r2SCAN run on Mg at the coincidence interface of Ir(111) with β-Si3N4(0001), one solute atom per 1.60 nm², matched at 25:3 surface cells, rotated by 30°, Si3N4 strained by 3.2% and 3.2% (remark: not checked against measurements; an idealized interface, with no sites tried inside the Si3N4; the fracture surfaces are metastable) finished: free-surface segregation energy from a substitutional site in bulk Ir (negative if bound) (solute on the Ir fracture surface) = -0.81 eV
r2SCAN run on P at the coincidence interface of Ir(111) with TiN(001), one solute atom per 1.02 nm², matched at 16:11 surface cells, rotated by 4.3°, TiN strained by 3.6% and 0.3% (remark: not checked against measurements; an idealized interface, with no sites tried inside the TiN) finished: free-surface segregation energy from a substitutional site in bulk Ir (negative if bound) (solute on the TiN fracture surface) = -1.39 eV